First-principles data

formula, symmetry, theory, volume [Å³ per atom]
monoclinic Pd₁₀ZnAg, #12, HSE06, 15.0
tetragonal Y₃Zn₂In, #123, r2SCAN+SOC, 23.9